Computed values

| formula | symmetry | system | functional | remark | result |
|---|---|---|---|---|---|
| rutile SnO2 | P42/mnm | +0.8% uniaxial strain along [110] | DFT-r2SCAN | - | strain energy E_s 0.862 meV/atom; longitudinal stress in uniaxial tension (+) or compression (−) 2.829 GPa |
| Rb2KTeH | #123 | uniaxial [100] strain of +1% | DFT-r2SCAN | - | strain energy E_s 0.330 meV/atom; longitudinal stress in uniaxial tension (+) or compression (−) 0.315 GPa |
| Sc4In3N7 | #160 | -4.5% strain along [0001], no Poisson relaxation | DFT-PBEsol | doubtful: two programs disagree under PBEsol | strain energy E_s 29.25 meV/atom |
| strontium hexafluorogermanate (SrGeF6) | #225 | (111)-plane biaxial strain: -2.4% | DFT-PBEsol | - | strain energy E_s 2.458 meV/atom; mean in-plane stress σ_∥ (positive = tensile) -0.879 GPa |
| CaMg2P2 | #164 | uniaxial [0001] strain of -1.2% | PET-OMat-S (machine-learned potential) | - | strain energy E_s 0.862 meV/atom; longitudinal stress in uniaxial tension (+) or compression (−) -1.033 GPa |
| TaIrGe | F-43m | -2% biaxial strain in the (110) plane | PET-MAD-S 1.6 (machine-learned potential) | - | strain energy E_s 15.33 meV/atom; mean in-plane stress σ_∥ (positive = tensile) -7.187 GPa |
| Al5AsSb4 | #160 | +3% strain along [1-100], no Poisson relaxation | DFT-PBEsol | - | strain energy E_s 7.647 meV/atom; longitudinal stress in uniaxial tension (+) or compression (−) 2.872 GPa |
| BaAsF | Cmcm | -1% biaxial strain in the (001) plane | DFT-PBEsol | - | strain energy E_s 1.550 meV/atom; mean in-plane stress σ_∥ (positive = tensile) -1.085 GPa |
| ZnBiI | Cmcm | -1.6% uniaxial strain along [001] | r2SCAN+D3(BJ)-ATM | - | strain energy E_s 1.179 meV/atom; longitudinal stress in uniaxial tension (+) or compression (−) -0.669 GPa |
| Sc3Cu2Zn | P4/mmm | -0.5% uniaxial strain along [110] | MACE-MPA-0 (machine-learned potential) | - | strain energy E_s 0.153 meV/atom; longitudinal stress in uniaxial tension (+) or compression (−) -0.558 GPa |
| chalcopyrite copper gallium sulfide | - | (001)-plane biaxial strain: -1.5% | DFT-r2SCAN | - | strain energy E_s 2.776 meV/atom; mean in-plane stress σ_∥ (positive = tensile) -1.625 GPa |
| tetragonal PTO | - | uniaxial [100] strain of +1% | DFT-r2SCAN | - | strain energy E_s 0.517 meV/atom; longitudinal stress in uniaxial tension (+) or compression (−) 1.258 GPa |
| lead tetrafluoride (PbF4) | #139 | (001)-plane biaxial strain: +1.5% | DFT (LDA) | - | strain energy E_s 4.682 meV/atom; mean in-plane stress σ_∥ (positive = tensile) 3.656 GPa |
| GaAlN2 | #156 | (10-10)-plane biaxial strain: +2.4% | DFT-r2SCAN | - | strain energy E_s 15.93 meV/atom; mean in-plane stress σ_∥ (positive = tensile) 9.597 GPa |
| MgZn2SeTe2 | #44 | under +2.25% shear between [100] and [010] | PET-OMat-S (machine-learned potential) | - | strain energy E_s 0.569 meV/atom; shear stress 0.273 GPa |
| In3Al2P4Sb | #44 | uniaxial [100] strain of +1.6% | DFT-PBEsol | - | strain energy E_s 1.771 meV/atom; longitudinal stress in uniaxial tension (+) or compression (−) 1.419 GPa |